DFT results

According to r²SCAN, the (001) surface of BaPr2MnS5 (I4/mcm) (ending in half a plane of S over Pr2S, from the bulk band edges) (remark: 4f levels left out) has an ionisation energy of 6.1 eV.